Simulation summary

GAM predicts that Pb incorporated on the Al sublattice (site 1 of 2) in Al4SrO7 (space group C2/c) (1 in 16) has a net spin magnetisation per cell of 0.999 μ_B and a max. atomic spin moment ms of 0.242 μ_B.
GGA-PBEsol predicts that O incorporated on the F sublattice in AlMnTlF6 (space group P312) (1 in 18) has a net spin magnetisation per cell of 14 μ_B and a max. atomic spin moment ms of 4.342 μ_B.
GGA-PBEsol gives N incorporated on the O sublattice (site 4 of 5) in TiAlScO5 (space group Cmc21) (1 in 30) a net spin magnetisation per cell of 1 μ_B and a max. atomic spin moment ms of 0.542 μ_B.
r2SCAN+rVV10 gives Sb substituting for Si in ZnSiO3 (space group Ibam) (1 in 8) a net spin magnetisation per cell of 1 μ_B and a max. atomic spin moment ms of 0.197 μ_B.
r²SCAN predicts that a neutral Rb vacancy (13-fold site) in Rb5CoTeO2 (space group P4/mmm) (36-atom cell) has a net spin magnetisation per cell of 9 μ_B and a max. atomic spin moment ms of 1.980 μ_B.
r²SCAN gives Er incorporated on the Mg sublattice in ilmenite-type MgGeO3 (1 in 8) (remark: doubtful) a net spin magnetisation per cell of 2.524 μ_B and a max. atomic spin moment ms of 2.579 μ_B.
LDA gives a neutral vacant I site in a sheet of MnCa2I6 (36-atom cell) a net spin magnetisation per cell of 19 μ_B and a max. atomic spin moment ms of 4.175 μ_B.
LDA gives Hg substituting for In (site 1 of 4) in In4Al3PAs6 (space group R3m) (1 in 12) (remark: doubtful) a net spin magnetisation per cell of 0.052 μ_B and a max. atomic spin moment ms of 0.006 μ_B.
r²SCAN gives Cu incorporated on the Si sublattice in X1-Lu2SiO5 (1 in 4) a net spin magnetisation per cell of 3 μ_B and a max. atomic spin moment ms of 1.046 μ_B.
r2SCAN+rVV10 gives N incorporated on the O sublattice (site 1 of 6) in CoI2O6 (space group P21) (1 in 24) a net spin magnetisation per cell of 13 μ_B and a max. atomic spin moment ms of 2.787 μ_B.
SCAN+rVV10 predicts that As incorporated on the Ge sublattice in scheelite-type HfGeO4 (25% As) has a net spin magnetisation per cell of 1 μ_B and a max. atomic spin moment ms of 0.275 μ_B.
PBEsol+U gives Se incorporated on the Sc sublattice in thortveitite (Sc2Si2O7) (space group C2/m) (1 in 8) a net spin magnetisation per cell of 0.999 μ_B and a max. atomic spin moment ms of 0.482 μ_B.